PBEsol + a Boltzmann size-effect model predicts that Nb3B4 in Immm (averaged over orientations, single crystal with fully diffuse surfaces) (remark: not checked against measurements; its bulk resistivity comes from a calculation that missed its lab check) has a resistivity at 295 K for a film thickness of 5 nm of 18.7 μΩ cm, a resistivity at 295 K for a film thickness of 10 nm of 14.0 μΩ cm, a resistivity at 295 K for a film thickness of 20 nm of 11.4 μΩ cm and a resistivity at 295 K for a film thickness of 50 nm of 9.86 μΩ cm.
r²SCAN + a Boltzmann size-effect model predicts that CoYGe2 in Cmcm ((100) top surface, current in that plane and perpendicular to [001], single crystal with fully diffuse surfaces) (remark: not checked against measurements; its bulk resistivity comes from a calculation that missed its lab check) has a resistivity at 295 K for a film thickness of 5 nm of 109 μΩ cm, a resistivity at 295 K for a film thickness of 10 nm of 84.0 μΩ cm and a resistivity at 295 K for a film thickness of 20 nm of 70.3 μΩ cm.